Calculated properties

ωB97M-V//ωB97X-D3(BJ) gives gaseous GaH (name: gallium monohydride) a Ga 4p component of the MO emptied upon vertical ionization of 37 %, a H 1s component of the MO emptied upon vertical ionization of 33 %, a Ga 4s component of the MO emptied upon vertical ionization of 25 %, a portion of the vertically ionised orbital falling outside the shells occupied in the free atoms of 5 % and an RMS radius of the orbital vacated by vertical ionization of 1.7 Å.

rev-vdW-DF2 predicts that the reaction SiH2N(CH3)2* → N(CH3)2* + SiH2* on Mo(110) (remark: not checked against measurements) has a reaction energy with each species adsorbed separately of -0.29 eV.

DFT (r2SCAN) gives Al interstitial in a-Ir45Ta55 (seeded in the largest open-volume sites and relaxed, site-averaged) (remark: this method missed its lab check; a learned potential made the glass; single hops understate the barrier to diffusion) a lowest single-hop migration barrier of 1.50 eV.

hybrid DFT (HSE06) predicts that interstitial Ti in CuAu-I ordered InGaAs2 (space group P-4m2) (an ordered alloy, in the lowest form on its migration path) (remark: a rival form or path lies close; not checked against measurements) has an Ω_rel for q = +2 with EF at the valence-band maximum of 15.3 Å3 and a relaxation volume at charge +2, Fermi level at the bottom of the conduction band of 48.5 Å3.

r2SCAN with HSE06 band edges predicts that a Co interstitial defect in monoclinic HfO2 (best-case growth conditions for incorporation, μ_Co = 0 eV with the elemental standard state as zero) (remark: a lower state may be missing; not checked against measurements) has an E_f(q = +2, EF = E_VBM) of -3.45 eV, an E_f(q = +1, EF = E_VBM) of -0.46 eV, an E_f(q = 0, EF = E_VBM) of 3.73 eV, an E_f(q = -1, EF = E_VBM) of 8.32 eV and a formation energy (EF = Eg/2) of 2.23 eV.

DFT (PBEsol) gives t-phase HfO2 (P42/nmc) with 12.5% Sc (cation-site basis) and 3.12% compensating O vacancies (O-site basis) (0 GPa, Hf28Sc4O62 quasirandom supercell, single configuration) (remark: the same calculation in r2SCAN+rVV10 missed its lab check; the tetragonal cell is distorted, and is tetragonal only on average) a mean strain-clamped static permittivity, electronic plus ionic of 33.2, a minimum principal value of the static relative permittivity tensor at fixed strain of 21.4, a second-largest principal static permittivity at constant strain of 32.4 and a highest principal component of the static clamped-strain permittivity of 45.7.

RPBE//rev-vdW-DF2 predicts that P(CH3)3 adsorbate on the aluminum-terminated (001) face of θ-CuAl2 (remark: the same calculation in rev-vdW-DF2 missed its lab check) has a chemisorption or physisorption energy (negative if bound) of -0.50 eV and a reaction energy to form it from the gases CH4, PH3 and H2 of 1.23 eV.

scalar-relativistic MP2 gives an isolated neutral Sc–Mo atom pair (head-on approach along the lowest potential curve found, at the stated c.m. energy) (remark: not checked against measurements; far from CCSD(T), as second order isn't enough) a distance of closest approach at 3 eV of 1.554 Å, a distance of closest approach at 10 eV of 1.427 Å and a distance of closest approach at 30 eV of 1.255 Å.